DFT results

compound; system; method; remark; result
a shorted capacitor of polar (Pca21) Hf0.5Zr0.5O2 (111) between Ru(0001) electrodes; 6 cation planes thick, ordered alloy, hcp Ru strained to fit the film, abrupt single-domain model, polarization counted from cubic fluorite, with 1/2 O added and 1/2 H added for each outermost cation at its top interface; TASK on r2SCAN+rVV10 geometries; not checked against measurements; interface-averaged electron Schottky barrier in the up-polarized state minus that in the down-polarized state 0.11 eV
MFM capacitor at V = 0 (film: Pca21 Hf₀.₅Zr₀.₅O₂ (001), both electrodes: Mo (110)); 8 cation planes thick, ordered alloy, bcc Mo strained to fit the film, abrupt single-domain model, polarization counted from cubic fluorite, with 1/2 O removed and 1/2 F added for each outermost cation at its top interface; TASK on r2SCAN+rVV10 geometries; not checked against measurements; interface-averaged electron Schottky barrier in the up-polarized state minus that in the down-polarized state 0.12 eV
shorted MIM capacitor with a wurtzite Al₀.₆₇Sc₀.₃₃N(0001) dielectric and Pt(111) electrodes; 8 cation planes thick, ordered alloy with zigzag chains of the rarer cation, fcc Pt strained to fit the film, abrupt single-domain model, with 2/3 N added for each outermost cation at its top interface; RPBE on r2SCAN+rVV10 geometries; "not checked against measurements; an electrode reconstructed"; "interface-averaged electron Schottky barrier in the up-polarized state minus that in the down-polarized state -0.21 eV; energy difference between the two polarisation directions (upward minus downward) -0.45 J/m^2"
short-circuited TiN(111)/Hf₀.₅Zr₀.₅O₂(001)/TiN(111) capacitor with a polar Pca2_1 film and Ti-terminated electrodes; 8 cation planes thick, ordered alloy, rock-salt TiN strained to fit the film, abrupt single-domain model, polarization counted from cubic fluorite, with 1 O added for each outermost cation at its top interface; TASK on r2SCAN+rVV10 geometries; "not checked against measurements; a band edge is near the Fermi level in r2SCAN+rVV10, so carriers may spill into the film"; interface-averaged electron Schottky barrier in the up-polarized state minus that in the down-polarized state -0.47 eV